Simulation summary

DFT-HSE06 predicts that a sheet of InSb₃Se₄S₂ (remark: doubtful) has an ionization potential (IP) of 5.55 eV. DFT (LDA) predicts that the (010) surface of InSc₂N₃ (Immm, no. 71) (4.5 Å film) has an E_vac − E_CBM of 3.14 eV. DFT-r2SCAN predicts that neutral Va_{O} (site 1 of 4) in Mg₂CdZnO₄ (Pmm2, no. 25) (32-atom cell) has a calculated largest gap near EF of 1.998 eV and a calculated energy gap between occupied and unoccupied states of 1.998 eV. DFT-PBEsol predicts that neutral Va_{C} in Nb₂CAs MAX phase (32-atom cell) has a DOS within ~0.4 eV of EF of 0.357 states/eV per atom.